First-principles data

Formula, Case, Method, Remark, Result
F-terminated Si(111) with one F per top-layer Si atom, "etch step (*Si)3SiF + H(g) → (*Si)2SiHF + *Si• (H• breaking the Si-Si back bond), 1.15 nm² surface cell", transition-state theory on HSE06-D3(BJ)//r²SCAN+rVV10 with a CCSD(T) cluster correction, this method missed its lab check on barriers; semilocal DFT tends to lower or remove radicals' barriers; the saddle may be that of another motion, "log10 of the rate in s⁻¹ at which a free site reacts over the barrier with the gas at 1 Torr, 25 °C 4.3; log10 of the rate in s⁻¹ at which a free site reacts over the barrier with the gas at 1 Torr, 250 °C 4.7; log10 of the rate in s⁻¹ at which a free site reacts over the barrier with the gas at 1 Torr, 600 °C 5.0"
gas-phase reaction TaCl4(OMe) → TaCl4 + OMe, -, r²SCAN-D4//PBE0-D3(BJ), not checked against measurements, bond dissociation energy at 298 K (as an enthalpy) 379.1 kJ mol⁻¹
gaseous OsBr, name: osmium monobromide, B2GP-PLYP-D3(BJ)//ωB97X-D3(BJ), "not checked against measurements; includes a large, rough spin-orbit shift", IE_v 8.43 eV; AIE 8.42 eV; EA (vertical) 1.60 eV; EA_ad 1.81 eV
gaseous [TaF5]2, name: tantalum pentafluoride dimer, ωB97X-D3(BJ), -, Hirshfeld atomic charge of each Ta 0.94 e; least positive fluorine partial atomic charge (Hirshfeld) -0.21 e; max. Hirshfeld charge on one F atom -0.16 e
hydrogen interstitial (H_i) in the vicinity of the Si(001)–SiO2 interface (structural model 2), "0.1 Å from interface 2 into the Si, q = +1: bonded to 2 Si, q = -1: bonded to 1 Si", HSE06, one site in one model; shallow levels aren't counted; includes a wider rearrangement of the stack; its depth differs with its charge, preferred charge state for a Fermi level at the Si valence-band edge 1 e; defect charge state with the Fermi level at the Si conduction band edge -1 e
amorphous HfO2 on amorphous InGa3Zn2O8, interface #2, HISS, one small model of the interface; the same calculation in HSE06 missed its lab check, "VBO, E_VBM(a-InGa3Zn2O8) − E_VBM(a-HfO2) -0.13 eV; conduction band offset, EC(a-HfO2) − EC(a-InGa3Zn2O8) 2.68 eV"
the gas-phase dissociative ionization e⁻ + CH3CF2 → CH3CF + F⁺ + 2 e⁻, "parent molecule: 1,1-difluoroethyl radical", CCSD(T)//ωB97X-D3(BJ), not checked against measurements, thermodynamic threshold (T = 0 K) 21.92 eV
rock salt AlN with Ge on 12.5% of the cation sites and compensating vacancies on 4.17% of the cation sites, "stress-free, one quasi-random Al40Ge6N48 cell", r2SCAN, the same calculation in HSE06 missed its lab check, calculated band gap (counting any defect levels) 3.20 eV
low quartz (silica), "point defect P(Si), ground-state structure at each charge state q", HSE06, not checked against measurements, (+/−) CTL above the VBM 5.87 eV; pressure coefficient of the (+1/-1) charge transition level with respect to the valence band edge 66 meV/GPa; pressure coefficient of EC − ε(+1/-1) 40 meV/GPa
surface reaction H2O* → OH* + H* on the Al-terminated γ-TiAl(110) surface, -, RPBE//rev-vdW-DF2, not checked against measurements, ΔE of reaction with adsorbates at infinite separation -1.01 eV
cyclo[CH2CH2CH2CH2CHCH] adsorbed on Si-terminated C54-TiSi2(111), -, r²SCAN+rVV10//rev-vdW-DF2, the same calculation in rev-vdW-DF2 missed its lab check on binding energies, harmonic Gibbs free energy of adsorption at 10 Pa and 200 °C 0.45 eV; harmonic Gibbs free energy of adsorption at 10 Pa and 300 °C 0.73 eV; harmonic Gibbs free energy of adsorption at 10 Pa and 400 °C 1.01 eV
Ti_Zr in free-standing monolayer 1T-ZrSe2, -, HSE06, such values missed their lab check, (0/−) CTL above the VBM 0.96 eV; (0/−) CTL below the CBM 0.25 eV; (0/-1) charge transition level relative to the vacuum level -5.22 eV
gas-phase electron-impact dissociative ionization As(NH2) + e⁻ → As⁺ + NH2 + 2e⁻, -, ωB97M-V//ωB97X-D3(BJ), not checked against measurements; a ground state's spin is unsure; an atom's spin-orbit lowering may be too small, thermodynamic threshold (T = 0 K) 12.25 eV
Ru(0001) + 7.9 N/nm² (adsorbed on the bare surface), "reaction NH3(g) → N(surface) + 3/2 H2(g), 0.76 nm² surface cell", rev-vdW-DF2//r²SCAN+rVV10, r2SCAN+rVV10 missed its lab check, mean energy change of the reaction on going from zero to this coverage 0.16 eV
amorphous Al2O3 bearing 7.2 OH groups per square nanometer, "Ti atom (bonded to 4 Cl, and to 2 O of the surface) of intact adsorbed TiCl4, θ = 0.90 nm⁻²", PBEsol ΔSCF on r²SCAN+rVV10 geometries, "its lab check passed, but had no case like this; one small patch, and a learned potential made the glass; the surface is metastable, as it has a lower form; its calibration, in a metal, may not carry over; less sure, as electrons probably drifted into a level that the hole pulls down; less sure for a transition metal in a compound", "Ti 2p3/2 binding energy (referenced to the vacuum level of the adsorbate-free surface, calibrated to one measured line) 462.72 eV"
bare monoclinic ZrO2(-111), "surface Zr atom (bonded to 6 O, and to S of the adsorbate; 1.1 Å below the adsorbate-free surface's top heavy atom) beside intact adsorbed EtSH, coverage 0.75 per nm²", PBEsol ΔSCF on r²SCAN+rVV10 geometries, "its lab check passed, but had no case like this; its calibration, in a metal, may not carry over; less sure for a transition metal in a compound", "Zr 3d5/2 binding energy (referenced to the vacuum level of the adsorbate-free surface, calibrated to one measured line) 186.49 eV"